crystal; case; theory; remark; frequency of the shearing vibration between rigid layers [cm^-1]; interlayer breathing frequency ω_LB in the rigid-layer model [cm^-1]
2L ZrSe2 with parallel AbC BcA stacking; sites lettered from the bottom, anions in capitals; optB86b-vdW; not checked against measurements; 9.2; 30.8